Within DFT (PBEsol), Al5Ni2 (100) in C2/m, #12 (13.3 Å thick film) is found to have a mean nearest-neighbour (NN) spacing of 2.436 Å, a height difference between the highest and lowest nuclei in the film of 12.23 Å and a minimum distance between any two atoms of 2.385 Å.
Within PBEsol+D3, an atomically thin sheet of GeSe6Sn2 in P-31m, #162 (2L) is found to have an average electron effective mass of 0.28 m_e.
Within r2SCAN meta-GGA, Pb(Ag) in AgAl3Cu in P3m1, #156 (1/6 substitution) (remark: doubtful) is found to have a substitution energy of 1.40 eV.
Within r2SCAN+D3(BJ), Te(Se) (site 2 of 7) in Pt3SSe7Ti in Pm, #6 (1/14 substitution) is found to have a near-Fermi-level density of states (DOS, window half-width ≈ 0.4 eV) of 0.148 states/eV per atom.